Computed values

| Crystal | System | Functional | Remark | Log10 of the net rate per site in s⁻¹, ignoring competing reactions (150 °C) | Log10 of the net rate per site in s⁻¹, ignoring competing reactions (250 °C) | Log10 of the net rate per site in s⁻¹, ignoring competing reactions (350 °C) |
|---|---|---|---|---|---|---|
| bare Ru(0001) slab | reaction [C6H12BO2]* + Ru(tmm)(CO)3 → [C6H12BO2]Ru(tmm)(CO)2* + CO (Ru(tmm)(CO)3 = tricarbonyl(trimethylenemethane)ruthenium) at a full inhibitor layer of pinacolborane (bound by HBpin → BC6H12O2* + ½ H2; 2.5 per nm²), 1.57 nm² periodic slab, gas held at 10 Pa | transition-state theory on optB88-vdW//r2SCAN+rVV10 | not checked against measurements; a structure isn't fully relaxed; from a constrained structure, not a true saddle; the final products' energy is unknown; with estimated vibrations | -33.7 | -27.5 | -23.3 |
| bare Cu(111) slab | reaction Hf(NMe2)4 → C8H23HfN4* + H* (by C-H scission; Hf(NMe2)4 = tetrakis(dimethylamido)hafnium) at a full inhibitor layer of octylphosphonic acid (bound by OctPO3H2 → PC8H18O3* + ½ H2; 5.4 per nm²), less one molecule per cell,, 1.48 nm² periodic slab, gas held at 10 Pa | transition-state theory on optB88-vdW//r2SCAN+rVV10 | not checked against measurements; from a constrained structure, not a true saddle; the final products' energy is unknown; the inhibitors move aside, over an unknown barrier; the reference layer relaxed to a lower form; with estimated vibrations | -56.5 | -46.7 | -40.1 |
| bare Co(0001) slab | reaction CoCp(CO)2 → Co(C5H5)(CO)* + CO* (CoCp(CO)2 = dicarbonyl(cyclopentadienyl)cobalt) at a full inhibitor layer of aniline (bound by aniline → C6H6N* + ½ H2; 2.0 per nm²), less one molecule per cell,, 1.47 nm² periodic slab, gas held at 10 Pa | transition-state theory on rev-vdW-DF2//r2SCAN+rVV10 | not checked against measurements; from a constrained structure, not a true saddle; with estimated vibrations | 4.3 | 4.2 | 4.1 |
| OH-terminated amorphous SiO₂ (4.1 OH nm⁻²) | reaction O-H* + Al(iBu)3 → O-Al(iBu)2* + isobutane (Al(iBu)3 = triisobutylaluminium) at a full inhibitor layer of (dimethylamino)trimethylsilane (bound by SiMe3(NMe2) + H* → SiC3H9* + C2H7N; 2.8 per nm²), 1.45 nm² periodic slab, gas held at 10 Pa | transition-state theory on r2SCAN+rVV10 | not checked against measurements; one patch of a glass that a learned potential made; the slab has a lower form; with estimated vibrations | -15.4 | -13.2 | -11.7 |